PBEsol predicts that Nb3W5 (P4/mmm) has an electron-phonon resistivity at 300 K of 5 μΩ·cm.